1. clean Pt(111), surface Pt atom (bonded to 9 Pt, and to Si of the adsorbate; 0.1 Å above the adsorbate-free surface's top heavy atom) beside the adsorbed product of the step SiH4 → SiH3* + H*, coverage 0.94 per nm²: r2SCAN ΔSCF on r2SCAN+rVV10 geometries (remark: its lab check passed, but had no case like this; the program warned about the relaxation's electronic state; the product may have lower forms) Pt 4f7/2 BE (vs. EF, one-point calibration to experiment) 71.49 eV, EB(Pt 4f7/2) − EB(substrate Pt 4f7/2) 0.43 eV, initial-state contribution to the substrate-referenced platinum 4f7/2 binding-energy shift -0.07 eV, screening component of the substrate-referenced platinum 4f7/2 binding-energy shift 0.50 eV